Computed values

formula & space group & method & remark & energy of formation [eV per atom] \\
\hline
Co$_3$Ni$_2$Ag & P4/mmm & HSE & - & 0.0 \\
InGa6P7 & Imm2 & r²SCAN & - & -0.5 \\
AuKBr$_2$ & P6$_3$/mmc & MS0 & - & -1.0 \\
Na3BrF2 & P-3m1 & r²SCAN & - & -2.5 \\
LaYGa2 & Amm2 & r²SCAN & - & -0.7 \\
Pt$_2$Ti$_2$GeSi & R3m & rSCAN & - & -1.0 \\
InCd$_2$AgSe$_2$S$_2$ & Fmm2 & rMS-RPBEl & - & -0.4 \\
Li3PSe4 & Pmn21 & vdW-DF3-opt1 & doubtful: it includes the strain energy of another functional's geometry & -0.8 \\